Calculated properties

thermal ALD growth of Mo on the Mo(321) surface by alternating Mo(η6-C6H5Et)2 and O2 pulses, doses: 10 Pa for 2 s then 100 Pa for 10 s, with 5 s purges, PhEt: ethylbenzene
functional: a mean-field microkinetic model on optB88-vdW//rev-vdW-DF2 (worse than guessing on published processes)
remark: this model missed its lab check; the growth of metal is probably false, as such processes give oxides; every site acts as a step edge in the model; the precursor already loosens a ligand as it lands; the model has no sink for the precursor's carbon, so any that stays limits growth; saturation is unsure, as dense layers rebuild the surface; unlimited, CVD-like growth from an endless supply of gas, with solid MoC favoured; the precursor alone deposits more if its residues can form a compound
net Mo loading per cycle at T = 400 °C: 460 atoms/nm²

cubic Y2O3 (Ia-3), Al on Y's site, charge +1, spin 1/2, on the Y site with 6 O at a mean 2.28 Å, about C1 symmetry, nucleus: O with 4 Y at 2.23 to 2.36 Å, 2.76 Å from the atom with the most spin
functional: r2SCAN on HSE06 geometries
oxygen-17 quadrupole coupling constant (QCC): 1.26 MHz
atomic spin population (Voronoi partitioning): 0.088 electrons

otherwise H-terminated Si(110), band of the Si-H stretch of SiH3 bonded to Si (one mode per cell) at the reacting site after the step SiH3Cl(g) → SiH3* + Cl* (at two bonded surface atoms (bare Si and bare Si)), supercell cross-section 1.3 nm²
functional: r2SCAN+rVV10
remark: not checked against measurements; the product may have lower forms
infrared intensity per cell for polarization perpendicular to the surface: 0.1 km/mol

c-In2O3, nitrogen–tungsten complex (N_O–W_In), charge +2, C1 symmetry, local vibrational mode: the highest of 6, mainly a stretch of W-N
functional: HSE06 at r2SCAN's lattice
remark: its lab check passed, but had no case like this
harmonic wavenumber ν̃: 947 cm-1

the reactant complex of the gas-phase protolysis CuCl + CH3CH2OH → Cu(CH3CH2O) + HCl, singlet
functional: PW6B95-D3(BJ)//ωB97X-D3(BJ)
remark: not checked against measurements
ΔH_298 with respect to the isolated reactants: -119.2 kJ/mol

hydroxylated anatase TiO2(001) surface (4.7 terminal OH/nm²), Ti atom (in ClHOTi; bonded to O and Cl, and to 2 O of the surface) of the adsorbed product of the step (O)2TiCl2* + H2O → (O)2TiCl(OH)* + HCl (earlier: TiCl4 binds at O-H and loses Cl as HCl, then the grafted group loses Cl as HCl to another O-H), coverage = 0.78/nm2
functional: PBEsol ΔSCF on r2SCAN+rVV10 geometries
remark: its lab check passed, but had no case like this; the real surface's full reconstruction is left out; the product may have lower forms; less sure for a transition metal in a compound
Ti 2p3/2 core-level shift with respect to the substrate line: -0.39 eV

amorphous In-Ga-O with In:Ga = 2:1, O atom (bonded to 2 In and 1 Ga; 3.04 Å from the defect) at an O vacancy holding one H (charge -1; as H on metal; the missing O was bonded to 1 In and 2 Ga; nearest metals Ga at 1.8 Å, Ga at 2.0 Å, In at 2.4 Å, Ga at 2.8 Å and In at 3.1 Å)
functional: r2SCAN
remark: not checked against measurements; a learned potential made the glass; it may ionize in a larger cell; metals trap two of the electrons, and in HSE06 such forms are almost never as stable as charge +1; without the cell's charged background, about 0.2 eV higher per unit of positive charge; with the core hole its sign may differ
O 1s binding energy shift without final-state effects, relative to the O average in the defect-free film: 0.01 eV
defect-induced initial-state shift in the O 1s binding energy of the same atom: -0.19 eV

Ni2Al3 (P-3m1, #164), one B atom captured by the Ni monovacancy
functional: r2SCAN+rVV10 on rescaled r2SCAN geometries
remark: not checked against measurements; the lowest interstitial has a host atom off its site, which may take a high barrier to reach; in the undisturbed crystal it would dissolve less, bind to vacancies more strongly and perhaps move faster
log10 of the vacancy-to-host-atom ratio at which half of the boron is trapped at 100 °C: -17.8
log10 of the vacancy-to-host-atom ratio at which half of the boron is trapped at 400 °C: -9.7
log10 of the vacancy-to-host-atom ratio at which half of the boron is trapped at 800 °C: -6.0

Hf0.5Zr0.5O2 (polar orthorhombic Pca2₁) doped with Sr on 3.12% of the cation sublattice and charge-balanced by vacancies on 1.56% of O sites, biaxially strained (-2%) (001) film, single Zr16Hf15SrO63 SQS, coherent polarization reversal through the tetragonal structure
functional: r2SCAN+rVV10
remark: this method missed its lab check; real films switch at far lower fields
theoretical intrinsic coercivity from the steepest slope of the polarization-reversal path, forward: 11.3 MV/cm
intrinsic coercive field for backward switching, from the steepest slope of the energy path: 6.5 MV/cm

amorphous In-Zn-O with In:Zn = 2:1, O atom (bonded to 4 In; 3.81 Å from the defect) at interstitial H (charge +1; as a hydroxyl; nearest metals Zn at 2.4 Å, Zn at 2.6 Å, In at 2.7 Å, In at 2.9 Å and In at 2.9 Å)
functional: r2SCAN
remark: such values missed their lab check; a learned potential made the glass
¹⁷O quadrupolar coupling constant C_Q: 2.80 MHz
electric field gradient asymmetry parameter: 0.71

splitting of RhCl(PF3)2* into RhCl(PF3)* and PF3* on the (211) face of rhodium with preadsorbed silicon at 4.5 × 10¹⁴ cm⁻², cell cross-section 1.78 nm^2
functional: r2SCAN+rVV10//rev-vdW-DF2
remark: the same calculation in rev-vdW-DF2 missed its lab check on clean surfaces' barriers; no saddle, as the path falls straight to the products; the slab's lower magnetic state isn't used; further bonds break past the saddle; the top lies below the separated reactants or products
top of the proposed energy profile, with the gas-phase reactant as the zero of energy: -4.88 eV

AlN, beryllium–titanium complex (Be_Al–Ti_Al), charge -1, spin 1/2, about Cs symmetry, nucleus: Al with 4 N at 1.85 to 1.90 Å, 3.22 Å from the atom with the most spin, mean of 2 alike
functional: DD-PBE0 on HSE06 geometries
remark: the isotropic part lacks core polarization
isotropic ²⁷Al HFCC: 8.70 MHz
²⁷Al anisotropic hyperfine constant b (A∥ = a + 2b): 0.86 MHz

the reaction cyclo[CH(SiCl3)CHCHCHCH]* → cyclo[CH(SiCl2)CHCHCHCH]* + Cl* on Si/Ti-terminated C54-TiSi2(131) (axes a < b < c)
functional: optB88-vdW//rev-vdW-DF2
remark: not checked against measurements
ΔE_rxn (species adsorbed separately): -2.05 eV

the gas-phase ligand exchange SiH(OCH3)3 + SiH4 → SiH2(OCH3)2 + SiH3OCH3
functional: ωB97X-D3(BJ)
Si–O bond distance (reacting bond, first reactant): 1.63 Å
Mayer bond order of the first reactant's reacting silicon–oxygen bond: 1.19
Hirshfeld charge of Si in the first reactant: 0.50 e
separation between the Si and H atoms of the second reactant's reacting bond: 1.48 Å
Mayer bond order of the reacting Si-H bond in the second reactant: 0.96
Hirshfeld charge at the Si center of the second reactant: 0.29 e

beta-Ga2O3 (C2/m), Cl on O's site next to Li on Ga's site, charge +1, spin 1, on the Ga site with 4 O at a mean 1.84 Å and the O site with 3 Ga at a mean 1.91 Å, about Cs symmetry, nucleus: Ga with 6 O at 1.93 to 2.07 Å, 1.99 Å from the atom with the most spin, mean of 2 alike
functional: DD-PBE0 on HSE06 geometries
remark: the isotropic part lacks core polarization
isotropic hf interaction constant a of ⁶⁹Ga: -28.8 MHz
anisotropic part (A∥ − a_iso)/2 of the ⁶⁹Ga hyperfine interaction: -0.26 MHz

amorphous Ga-Zn-O with Ga:Zn = 5:1, O atom (bonded to 2 Ga and 1 Zn; 3.82 Å from the defect) at interstitial H (charge -1; as H on metal; nearest metals Ga at 1.5 Å, Zn at 2.1 Å, Ga at 2.5 Å, Ga at 2.8 Å and Ga at 2.9 Å)
functional: r2SCAN
remark: not checked against measurements; a learned potential made the glass; usually not the lowest form at this charge; without the cell's charged background, about 0.2 eV higher per unit of positive charge; with the core hole its sign may differ
O 1s binding energy shift without final-state effects, relative to the O average in the defect-free film: -0.12 eV
defect-induced initial-state shift in the O 1s binding energy of the same atom: -0.01 eV

the aqueous equilibrium [Co(H2O)6]²⁺ + C10H8N2 ⇌ [Co(C10H8N2)(H2O)4]²⁺ + 2 H2O, ligand, in any protonation state: 2,2′-bipyridine
functional: r2SCAN-D4/SMD//B3LYP-D4 with no outer waters
remark: the same calculation in ωB97M-V/SMD missed its lab check; the method's mean absolute error on like measurements is 10.1 log units
log10 of the stability constant at 25 °C: 11.5

amorphous oxide with a metal composition of In:Ga:Zn = 5:1:3, H atom (neighbours Zn at 1.66 Å (which has 3 O), In at 2.03 Å (5 O), In at 2.20 Å (5 O); nearest O at 2.76 and 2.79 Å) at an O vacancy holding one H (charge +1; as H on metal; the missing O was bonded to 2 In and 2 Zn; nearest metals Zn at 1.8 Å, In at 2.2 Å, In at 2.2 Å, Zn at 2.9 Å and Zn at 3.5 Å)
functional: r2SCAN
remark: such values missed their lab check, which had only other elements; a learned potential made the glass
²H quadrupolar coupling constant (C_Q): 0.051 MHz
electric field gradient asymmetry parameter: 0.66

MgO (Fm-3m), Al on Mg's site next to Ga on Mg's site, in its lowest form at each charge
functional: DD-r2SCAN
remark: the pair may not be bound; not checked against measurements
(+2/0) thermodynamic transition level above the valence band edge: 6.86 eV
rate of change with pressure of ET − EV for the (+2/0) level: 39 meV/GPa
linear pressure coefficient of E_CBM − ε(+2/0): 25 meV/GPa

dissociation of adsorbed CH3CHCH2 into adsorbed CH2CHCH2 and H on AlCl-precovered Al/Co-terminated CoAl(110) (6.6 AlCl/nm²), cell cross-section 0.91 nm^2
functional: rev-vdW-DF2
remark: the layer rearranges into a higher form than its reference, and a lower one may exist
C-H bond length in the transition state (breaking bond): 1.49 Å
modulus of the imaginary harmonic frequency of the transition structure on a rigid slab: 837 cm-1
q_ads(TS), net Bader charge: -0.69 e
zero-point vibrational energy correction to the forward reaction barrier: -0.09 eV

interstitial H in a non-crystalline In-W-Zn mixed oxide (In:W:Zn = 3:1:2 by moles of metal), structure 4, 155 atoms per cell
functional: HISS + transition-state theory with r2SCAN prefactors
remark: a learned potential made the glass; the activation energy is too high, to judge by measurements on In-Ga-Zn oxides
common logarithm of the defect's diffusion coefficient in cm² s⁻¹, charge state +1, 100 °C: -23.2
common logarithm of the defect's diffusion coefficient in cm² s⁻¹, charge state +1, 200 °C: -18.7
common logarithm of the defect's diffusion coefficient in cm² s⁻¹, charge state +1, 300 °C: -15.8
common logarithm of the defect's diffusion coefficient in cm² s⁻¹, charge state +1, 400 °C: -13.8

short-circuited RuO2(100)/Hf0.5Zr0.5O2(001)/RuO2(100) capacitor with a polar Pca2_1 film and O-terminated electrodes, 8 cation planes thick, ordered alloy, rutile RuO2 strained to fit the film, abrupt single-domain model, polarization counted from cubic fluorite, with 1/2 O removed and 1/2 F added for each outermost cation at its top interface, polarized away from the top interface
functional: LDA on r2SCAN+rVV10 geometries
remark: not checked against measurements; sensitive to spin; sensitive to spin in the reference capacitor; the reference film became distorted at an interface
n-type Schottky barrier shift at the top interface with respect to the stoichiometric case: -0.52 eV

adsorbed MoCl5 on an unsupported WS2 monolayer, not dissociated, surface concentration 0.72E14 cm-2
functional: r2SCAN+rVV10
remark: not checked against measurements; the gap nearly closes, so it's sensitive to the cell and method
Ead (negative values indicate attraction to the surface): -0.50 eV

cleavage of the Ti–O bond by H2O2 (O–O bond retained) in water for the Ti(OH)2F-OTi(OH)3 cluster model of TiO2, extra explicit waters: 3, etchant: 1 M, path: new group binds to the metal first
functional: ωB97M-V/SMD//B3LYP-D4
remark: this method missed its lab check; includes the metal's uptake of water; the metal may hold too few waters; forms with a further bridge, which can be much lower, were left out
TS4 electronic energy relative to infinitely separated reactants (Ti-O bond scission): -92.4 kJ/mol